Simulation summary

1. (-111) surface of monoclinic HfO2, hydroxylated with 2.3 terminal and 2.3 bridging OH plus 2.3 H2O per nm², reaction O-H* + SiCl4 → O-SiCl3* + HCl (first ligand exchange), 1.31 nm² cell: r2SCAN+rVV10 (remark: not checked against measurements; other bonds change too) reaction energy (from the separated reactants to the separated products) -0.38 eV
2. GaN (10-10) bearing one NH2 on every topmost Ga atom and one H on every topmost N atom, recoil ejection of NH2 from the surface, kick along the outward normal to the group NH2 as a whole, which has 1 N-Ga bond to the surface and whose N lies 0.73 Å below the highest atom, 0.99 nm² cell at 0 K: HSE06 on r2SCAN geometries (remark: not checked against measurements) frozen-atom removal energy (to take neutral NH2 far away with every atom frozen) 3.92 eV
3. dissociation of Ni(CH3N(CH3)CH2C(CH3)O)* into Ni* and CH3N(CH3)CH2C(CH3)O* on Al-terminated Ni2Al3(10-11): harmonic transition-state theory on RPBE//rev-vdW-DF2 (remark: the saddle has no imaginary mode on a rigid slab; a lower minimum than the products' lies just after the saddle; an earlier saddle may be higher) log10 of the backward rate constant in s⁻¹ (300 °C, per site at unit coverages) 1.9
4. amorphous indium-gallium oxide (1:2 In:Ga), O atom (bonded to 1 In and 2 Ga at 1.85 to 2.09 Å), defect-free, quenched sample 7: HSE06 on r2SCAN geometries (remark: such values missed their lab check; a learned potential made the glass) quadrupole coupling C_Q of ¹⁷O 6.42 MHz
5. fluorinated wurtzite ZnO(10-10), with 11.9 F per nm², etch step *ZnF + *O + HF(g) + H2O(g) → *ZnF-F + *O-H + H2O(g), where F is shared with Zn and Zn (HF splitting its H-F bond over ZnF and O, with H2O as the proton's relay), at a site with one Zn that starts bonded to O at 1.88, O at 1.93, O at 1.99 and F at 2.05 Å, 1.34 nm² cell: r2SCAN+rVV10 (remark: the surface is metastable, as it has a lower form) highest occupied level of the slab (before the step, relative to vacuum) -7.96 eV, lowest unoccupied level of the slab (before the step, relative to vacuum) -6.21 eV, highest occupied level of the slab (after the step, with any gaseous product gone, relative to vacuum) -7.73 eV, lowest unoccupied level of the slab (after the step, with any gaseous product gone, relative to vacuum) -6.02 eV
6. wurtzite AlN co-doped with Zn (16.7% of cation sites) and Zr (16.7% of cation sites), (0001) film at +3% biaxial strain, one quasi-random Al32Zn8Zr8N48 cell, uniform polarization reversal through the layered hexagonal structure: r2SCAN+rVV10 (remark: this method missed its lab check; real films switch at far lower fields) intrinsic coercive field from the path's steepest slope (forward) 16.6 MV/cm, intrinsic coercive field from the path's steepest slope (backward) 15.8 MV/cm
7. amorphous InGaZnO4 with a surface OH density of 6.9 nm⁻², band of the bend of OH bonded to Ga and In (the highest in wavenumber of 3 such; 2 modes per cell) at the reacting site after the step O-H* + MoO2Cl2 → O-MoO2Cl* + HCl, 1.2 nm² cell: r2SCAN+rVV10 (remark: not checked against measurements; one small patch, and a learned potential made the glass; the product may have lower forms) infrared intensity (per cell, field normal to the surface) 6.3 km/mol
8. the reaction Hf(NH3)F4* → Hf(NH3)F3* + F* on Hf/N-terminated HfN(100): r2SCAN+rVV10//rev-vdW-DF2 (remark: this method puts whole depositions too far uphill) reaction energy (each species adsorbed separately) 0.58 eV
9. gas-phase reaction Ru(dmpd)2 + Si(OH)(NH2)3 → Ru(OSi(NH2)3)(dmpd) + Hdmpd, second reactant: a molecular model of a silanol on nitride; surface modeled: silicon nitride; Hdmpd: 2,4-dimethyl-1,3-pentadiene, dmpd: 2,4-dimethylpentadienyl: ωB97M-V//ωB97X-D3(BJ) Eckart tunneling factor at the highest transition state (100 °C) 1, Eckart tunneling factor at the highest transition state (200 °C) 1, Eckart tunneling factor at the highest transition state (300 °C) 1, Eckart tunneling factor at the highest transition state (400 °C) 1
10. dissociation of adsorbed SiH3CH3 into adsorbed CH3 and SiH3 on the Si-terminated (112) surface of tetragonal MoSi2 carrying 1.8 C6H6 per nm², 1.65 nm² cell: RPBE//rev-vdW-DF2 (remark: an adsorbed state may be short-lived) reverse activation barrier from the separately adsorbed products 2.35 eV
11. loss of one H atom from adsorbed SiHF2 to the surface, forming SiF2* and H*, on Si-terminated Mo5Si3(110): harmonic transition-state theory on r2SCAN+rVV10//rev-vdW-DF2 (remark: the same calculation in rev-vdW-DF2 missed its lab check on barriers) log10 of the forward rate constant in s⁻¹ (200 °C) 4.7, log10 of the forward rate constant in s⁻¹ (300 °C) 6.2, log10 of the forward rate constant in s⁻¹ (400 °C) 7.3, log10 of the backward rate constant in s⁻¹ (300 °C, per site at unit coverages) 5.5
12. β-Ga2O3 (space group C2/m), Zr on Ga's site next to interstitial O, in its lowest form at each charge: HSE06 hybrid DFT (remark: the pair may not be bound; the supercell may bias an open shell's anisotropy; not checked against measurements) change in formation energy at a hydrostatic volume change of -1.5% (charge +2, Fermi level at the valence band top) 276 meV, change in formation energy at a hydrostatic volume change of +1.5% (charge +2, Fermi level at the valence band top) -268 meV, change in formation energy at -2% biaxial strain in the (001) plane (charge +2, Fermi level at the valence band top) 539 meV, change in formation energy at +2% biaxial strain in the (001) plane (charge +2, Fermi level at the valence band top) -305 meV, change in formation energy at -1% strain under uniaxial stress along [100] (charge +2, Fermi level at the valence band top) 21 meV, change in formation energy at +1% strain under uniaxial stress along [100] (charge +2, Fermi level at the valence band top) -15 meV
13. uncovered (111) face of rhodium, C atom (in a molecule with no bond to the surface; bonded to 2 H, C and Ga; one of 3 alike) of intact adsorbed GaEt3, coverage 1.01 per nm²: r2SCAN on r2SCAN+rVV10 geometries (remark: at best metastable, as a reacted form is lower) Bader charge of C (ground state) -0.44 e, range of the initial-state C 1s shifts over the like atoms (highest less lowest) 0.19 eV
14. amorphous gallium-zinc oxide (1:5 Ga:Zn), O atom (bonded to 1 Ga and 3 Zn; 3.15 Å from the defect) at interstitial H (charge +1; as a hydroxyl; nearest metals Zn at 2.3 Å, Zn at 2.4 Å, Zn at 2.4 Å, Ga at 2.6 Å and Zn at 3.1 Å): HSE06 on r2SCAN geometries (remark: such values missed their lab check; a learned potential made the glass; includes a lasting rearrangement of the glass) quadrupole coupling C_Q of ¹⁷O 3.75 MHz
15. SiHMe3 adsorbed on fluorinated bixbyite In2O3(111), with 3.4 bridging F per nm², coverage 0.56 per nm², intact: r2SCAN+rVV10 (remark: not checked against measurements; at best metastable, as a reacted form is lower in r2SCAN+rVV10) adsorption energy (negative if bound) -0.88 eV
16. SiGe (F-43m) at a substitutional O doping level of 3.7×10²⁰ cm⁻³ (Ge-site dopant fraction x = 1.56%), ordered alloy, periodic array of neutral dopants, at the undoped r2SCAN lattice, site symmetry mm2, no spin-orbit coupling: TASK on r2SCAN geometries (remark: not checked against measurements) energy of the conduction valley at L relative to the band edge (undoped host) 0.541 eV, change on doping in the energy of the conduction valley at L relative to the band edge 0.071 eV
17. In-Ga-Zn oxide (amorphous, 1:2:1 metal atomic ratio), O atom (of a hydroxyl; neighbours Ga at 1.99 Å (which has 5 O), Zn at 2.25 Å (4 O), In at 2.28 Å (6 O); H at 1.003 Å; 1.0 Å from the defect) at interstitial H (charge +1; as a hydroxyl; nearest metals Zn at 2.3 Å, In at 2.4 Å, Ga at 2.6 Å, In at 2.6 Å and Ga at 2.8 Å): r2SCAN ΔSCF (remark: a learned potential made the glass; without the cell's charged background, about 0.2 eV higher per unit of positive charge) core-level O 1s binding-energy shift (relative to its element's mean in the defect-free film) 0.97 eV
18. amorphous indium-zinc oxide (1:1 In:Zn), In atom (with a share of the trapped electrons; neighbours O at 2.22, 2.27, 2.29 and 2.58 Å; H at 2.02 Å; nearest metal Zn at 2.79 Å; 1.53 Å from the defect) at an O vacancy with one H 2.3 Å away (charge -1; as H on metal; the missing O was bonded to 1 In and 3 Zn; the metals nearest to the vacant site are In at 1.5 Å, Zn at 1.7 Å, Zn at 1.9 Å, Zn at 2.4 Å and Zn at 3.4 Å): HSE06 ΔSCF on r2SCAN geometries (remark: not checked against measurements; a learned potential made the glass; it may ionize in a larger cell; metals trap two of the electrons, and in HSE06 such forms are almost never as stable as charge +1; without the cell's charged background, about 0.2 eV higher per unit of positive charge) core-level In 3d binding-energy shift (relative to its element's mean in the defect-free film) -0.03 eV
19. ZrAl3 (space group I4/mmm), cleavage on the (001) plane, D023 structure: r2SCAN meta-GGA (remark: this method missed its lab check; r2SCAN probably overstates the clean faces' magnetism; leaves out plastic flow and lattice trapping) Griffith mode-I fracture toughness 0.86 MPa m^0.5
20. dissociation of H from adsorbed BH2OC(CF3)(CHC(CF3)(O)), leaving BHOC(CF3)(CHC(CF3)(O))* with H* also adsorbed, at Cu(111): RPBE//rev-vdW-DF2 (remark: a lower, chelated state may have been missed; the reactant is unbound in this method, so this means little) activation barrier from the adsorbed reactant 1.19 eV
21. gaseous HfF4(NMe3), name: tetrafluoro(trimethylamine)hafnium: binary-encounter-Bethe (BEB) theory on G0W0 levels//ωB97X-D3(BJ) (remark: not checked against measurements) peak total electron-impact ionization cross section 18.7 Å², electron energy at the peak of the ionization cross section 96 eV
22. H3PO4-facilitated splitting of the Si–N linkage of Si(OH)3-NHSiF3 (a molecular model of silicon nitride) by water in aqueous media, 3 further explicit waters, etchant at 1 mol/L, associative path: r2SCAN-D4/SMD//B3LYP-D4 (remark: this method missed its lab check; ωB97M-V's Si-N barriers are far below those from measured etch rates) Gibbs energy barrier at 25 °C (largest rise from the reactants or any minimum reached first) 64.4 kJ/mol, log10 of the Eyring rate per bond in s⁻¹ (25 °C, 1 mol/L of etchant) 1.5
23. bare GeO2(110) in the rutile structure, ordered monolayer of the sulfonic acid C12H26O3S (R-SO3H → RSO3* + H*, R = dodecyl, H* on a surface anion): rev-vdW-DF2 (remark: this kind of calculation missed its lab check; sensitive to the slab's thickness; at one density or more, not every molecule is bonded to the surface) packing density with the lowest energy per molecule (out of 2.8, 3.74 and 4.2) 2.80 molecules/nm²
24. AlHI* → AlH* + I* step on a θ-CuAl2(101) slab with mixed Al/Cu termination: harmonic transition-state theory on r2SCAN+rVV10//rev-vdW-DF2 (remark: the same calculation in rev-vdW-DF2 missed its lab check on barriers) log10 of the forward rate constant in s⁻¹ (200 °C) 10.3, log10 of the forward rate constant in s⁻¹ (300 °C) 10.6, log10 of the forward rate constant in s⁻¹ (400 °C) 10.8, log10 of the backward rate constant in s⁻¹ (300 °C, per site at unit coverages) 8.1